[ωB97M-V//ωB97X-D3(BJ)] IrCl2 + O⁺ dissociation channel of isolated IrOCl2⁺ (remark: not checked against measurements): dissociation energy at 0 K = 7.97 eV
[ωB97M-V//ωB97X-D3(BJ)] removal of a neutral SH fragment from MgCl(SH)⁺ in vacuum to leave MgCl⁺ (remark: not checked against measurements): dissociation energy at 0 K = 1.59 eV
[ωB97M-V//ωB97X-D3(BJ)] CN + Br⁺ dissociation channel of isolated BrCN⁺, parent molecule: cyanogen bromide (remark: not checked against measurements): dissociation energy at 0 K = 4.01 eV
[ωB97M-V//ωB97X-D3(BJ)] Cl⁻ + BCl(O2CH) dissociation channel of isolated BCl2(O2CH)⁻ (remark: not checked against measurements): dissociation energy at 0 K = 1.62 eV